Calculated properties

r²SCAN predicts that LiV3Au2H4 [P4/mmm] has a calculated density of 9.15 g/cm^3, a ΔE vs. competing phases of 57 meV/atom, an E_coh per atom of 3.43 eV per atom and an electronic density of states at the Fermi level N(EF) of 0.37 per eV per atom.